DFT results

Compound, Case, Theory, Remark, Result
4H-SiC(000-1) with single-bilayer steps and hydrogen passivation everywhere but the reaction site, "reaction SiCl3CH3(g) → SiCl2CH3* + Cl* (dissociative adsorption) at two neighbouring atoms of a step's edge (bare Si and bare Si), slab model with a 2.62 nm² lateral cell", HSE06-D3(BJ)//r2SCAN+rVV10, not checked against measurements; a structure isn't fully relaxed; its electronic state is in doubt, binding energy before reaction (negative if bound) -0.59 eV; product energy referenced to the separated reactants -3.29 eV
"Si3N4 (amorphous, surface NH2: 4.3 nm⁻², surface NH: 4.3 nm⁻²)", "etch step (*N)2(*NH)Si(NH2) + H2O(g) → (*N)(*NH)Si(NH2)(OH) + *NH (H2O breaking the Si-N back bond (to *N)), reaction site: Si, initial bonds to N: 1.71, 1.71, 1.81 and 1.85 Å, bond broken: 1.85 Å, cell area: 1.16 nm²", HSE06-D3(BJ)//r2SCAN+rVV10, "not checked against measurements; one patch of a glass that a learned potential made; one site of one small amorphous model; the surface is metastable, as it has a lower form", binding energy of the reactant to the surface (negative if bound) -0.68 eV